Simulation summary

Q: What does DFT (LDA) give for Cs2F5HfKO (I4mm, No. 107) (remark: without LO-TO splitting)?
A: The highest zone-center phonon frequency is 783 cm-1.

Q: What does SevenNet-l3i5 (machine-learned potential) give for AuPb4Pt3Sr2 (P-4m2, No. 115) (remark: without LO-TO splitting)?
A: The highest zone-center phonon frequency is 150 cm-1.